DFT results

GW (G0W0 from r2SCAN) gives AcS$_{2}$ (space group C2/m, No. 12) a calculated energy band gap of 2.15 eV.
r2SCAN predicts that ZnAl2B2ON4 (space group P21) has a formation energy from the elements of -1.49 eV/atom.
r2SCAN predicts that Ti$_{4}$MnGaAl$_{2}$ (space group P4/mmm, No. 123) has a volume per atom of 16.0 Å³/atom.
r2SCAN+U gives MnScHf$_{2}$O$_{5}$N (space group P31m, No. 157) a volume per atom of 12.3 Å³/atom.